Calculated properties

compound & space group & system & method & remark & ΔE$_{sub}$ [eV] \\
\hline
SnGe$_{4}$Se$_{2}$Te$_{3}$ & R3m & point defect Bi$_{Se}$ (site 1 of 2), sublattice concentration 1/8 & HSE06 & - & 1.18 \\
YbCuSb & P6$_{3}$/mmc & point defect Zn$_{Cu}$, sublattice concentration 1/8 & BEEF-vdW & doubtful: it includes the strain energy of another functional's geometry & 0.64 \\
A15 Mo$_{3}$Sn & - & point defect Ga$_{Mo}$, sublattice concentration 1/24 & PET-OMAD-S (machine-learned potential) & - & 0.86 \\
Ta2RhAl3 & P63/mmc & Nb substituting for Ta, 1 in 12 & r2SCAN+SOC & doubtful: it includes the strain energy of another functional's geometry & -0.14 \\
Zr6ZnN & P-1 & Hf substituting for Zr (13-fold site), 1 in 18 & PET-MAD-S 1.6 (machine-learned potential) & - & 0.05 \\
Cd$_{3}$SnSe$_{4}$ & I$\bar{4}$2m & point defect Ga$_{Sn}$, sublattice concentration 1/4 & vdW-DF & doubtful: it includes the strain energy of another functional's geometry & -0.12 \\
NpSi$_{3}$ & P4/mmm & point defect Ti$_{Np}$, sublattice concentration 1/8 & GAM & - & 1.72 \\
In$_{4}$BiTe$_{2}$ & I4$_{1}$/amd & point defect Cl$_{Te}$, sublattice concentration 1/8 & PBEsol & - & -0.69 \\
HfWSi & Pnma & point defect Au$_{Hf}$, sublattice concentration 1/8 & PBEsol & - & 2.90 \\
HgZn4Te5 & Cm & B substituting for Zn (site 2 of 4), 1 in 12 & PBEsol & doubtful & 3.35 \\
Nb$_{5}$Ru & C2/m & point defect Ta$_{Nb}$ (site 1 of 3), sublattice concentration 1/20 & PBEsol & - & -0.11 \\
Mg$_{2}$Au$_{3}$Ag$_{3}$ & Immm & point defect Hg$_{Au}$ (14-fold site), sublattice concentration 1/12 & LDA & doubtful: it includes the strain energy of another functional's geometry & 0.34 \\